hafnium oxide (HfO2) in Pca2_1, Ag on the Hf site / r²SCAN with HSE06 band edges / zero-phonon line (ZPL) for hole capture at q = -3: 3.05 eV / reorganization energy for hole capture by the q = -3 defect: 0.95 eV / mean phonon energy ħω for hole capture at q = -3: 58 meV / emission maximum assuming radiative hole capture by a center of charge -3: 2.10 eV / photoluminescence linewidth at 300 K for recombination of a valence-band hole with the defect in charge state -3: 0.61 eV
Aurivillius-phase Bi2W2O9 in Pbcn, Sn on the Bi site, growth conditions most conducive to defect formation / r²SCAN with HSE06 band edges / midgap formation energy: 0.63 eV
CoPd6Au in P4/mmm / r²SCAN / average Bader volume of Co: 11.0 Å3 / average Bader volume of Pd: 15.2 Å3 / average Bader volume of Au: 17.2 Å3
LaIrAl in Pnma / r²SCAN / magnitude of the Ir quadrupole coupling constant: 391 MHz / highest pure quadrupole resonance frequency of iridium: 195 MHz
AgBiF4 in P4/mmm, H interstitial / r²SCAN with HSE06 band edges / trap depth E_c − E_t (+1/−1): 0.77 eV
wolframite indium niobate, Ti on the Nb site / r²SCAN with HSE06 band edges (remark: further charges may be stable) / trap level E_t − E_v (+1/−1): 1.15 eV / trap depth E_c − E_t (+1/−1): 3.66 eV
BaHgS2 in Pmc2_1 / HSE06+SOC / intrinsic carrier concentration at 900 K: 4.3e+14 cm^-3
iron trialuminide (FeAl3) in P4_2/mnm / HSE06+SOC / σ/τ (undoped, 300 K): 9e-06 ×10¹⁸ per Ω m s / σ/τ (undoped, 600 K): 0.013 ×10¹⁸ per Ω m s / σ/τ (undoped, 900 K): 0.20 ×10¹⁸ per Ω m s
TeO2(101) with a SiO2(101) [I-42d] overlayer / r²SCAN+rVV10 / work of separation (WoS): 1.08 J/m2 / interfacial dipole energy: 0.69 eV
Cu5AuZn2 in Pbam, 197Au Mössbauer spectrum / r²SCAN / nuclear quadrupole splitting of Au: -0.98 mm/s / principal EFG component V_zz at the Au site: -8.77 ×10²¹ V/m² / Au-site field-gradient asymmetry parameter: 0.59
ZrCr5P3 in P2_1/m, neutral vacant Zr site, μ_Zr at the Zr-rich limit / r²SCAN (remark: ends as Cr on Zr's site beside a vacancy of Cr) / total magnetic moment change ΔM: 5.8 Bohr magnetons
LN-type zinc metastannate, Zn interstitial, growth conditions most conducive to defect formation / r²SCAN with HSE06 band edges (remark: further charges may be stable) / midgap formation energy: -0.76 eV
BeAl2SiN4 in I-42m, Mn on the Al site, growth conditions most conducive to defect formation / r²SCAN with HSE06 band edges / E_form at the VBM (q = +1): -0.70 eV
Co2RhPt9 in P4/mmm / r²SCAN / cobalt 3d occupation number per atom: 7.5 / centre of gravity of the occupied Co 3d states with respect to the Fermi energy: -2.84 eV / rhodium 4d occupation number per atom: 8.2 / centre of gravity of the occupied Rh 4d states with respect to the Fermi energy: -2.75 eV / platinum 5d occupation number per atom: 8.9 / centre of gravity of the occupied Pt 5d states with respect to the Fermi energy: -3.62 eV
Bi3ScSe6 in P21/m, electrons / r²SCAN+SOC (remark: The undoped crystal's own electrons and holes change the coefficient by 10 μV/K or more up to 10¹⁹ per cm³ at 600 K and up to 10¹⁹ at 900 K, and the second set's often at heavier doping and lower temperature too. Those values hang on the gap, and on giving electrons and holes the same relaxation time. r2SCAN usually makes a gap too narrow. HSE06 gives these bands a gap of 0.56 eV) / 900 K Seebeck coefficient when doped to 1e+21 carriers per cubic centimeter: -34 μV K⁻¹
beta-V4As3 / r²SCAN+SOC / anisotropy constant K: 0.15 MJ/m³ / magnetocrystalline anisotropy energy: 0.025 meV per magnetic atom